r2SCAN run on CaFe2Al3 in Cmcm finished: electronic DOS in a window of about ±0.4 eV centered on the Fermi energy = 0.533 states/eV per atom, spin polarization P close to the Fermi level = -19.03 %, highest spin magnetic moment among all atomic sites = 1.891 μB
MACE-MPA-0 (machine-learned potential) run on BaCa2Mg in C2/m, barium-site yttrium, 1-in-8 replacement finished: substitution energy = 0.23 eV